Ag3Cd2HgP3S12 in C2 by PET-MAD-S 1.6 (machine-learned potential) → S-wave velocity of the polycrystalline material 1.572 km/s, Debye temperature from elastic constants 181.4 K